First-principles data

Compound & Space group & Theory & Interband ε$_2$ averaged over 800–2500 nm \\
\hline
Mg$_2$Pt$_5$B & I4mm & r2SCAN meta-GGA & 34 \\
TaTe$_2$ & Pnma & r2SCAN+rVV10 & 19 \\
Sr3Pd2As4 & C2/m & r2SCAN meta-GGA & 5.2 \\
HfPd$_2$Cu & Pmmn & r2SCAN meta-GGA & 20 \\
SrAl$_4$ & I4/mmm & r2SCAN meta-GGA & 20 \\
YAgAl$_2$ & Cmcm & r2SCAN meta-GGA & 28 \\
YSc2MgC & P4/mmm & r2SCAN meta-GGA & 17 \\
MgTa$_2$Ir$_3$ & P4/mmm & r2SCAN meta-GGA & 30 \\